Calculated properties

| compound | system | method | remark | energy barrier for permeation from the gas phase to the highest saddle point on the most favourable path through the glass [eV] | migration energy Em (deepest site to the peak of the lowest-barrier path across the glass) [eV] | ΔZPE (permeation barrier) [eV] |
|---|---|---|---|---|---|---|
| Si-rich a-SiN:H with 13 at.% H (Si52N56H16 model) | one He atom, at one cell's bottleneck, in a ring of 6 Si and 4 N atoms, centred 1.85 Å from the nearest atom of the undisturbed glass, closest contact He to N 2.12 Å | r2SCAN+rVV10 | not checked against measurements; the glass is a bond-switching model | 1.19 | 1.21 | 0.07 |